Calculated properties

In3AsSe6 (space group P-1) was studied in r2SCAN+rVV10, where its electrons per atom (filled shells, Se 4p) equals 4.4 and its band centre from the valence band top (filled shells, Se 4p) equals -2.40 eV.
Within r2SCAN+rVV10, C5H12AlN (space group P21/c) is found to have a hole mass (at 10° from the normal to the ab plane) of 1.1 m_e, a hole mass (at 10° from a) of 3.1 m_e and a hole mass (along b) of 4.1 m_e.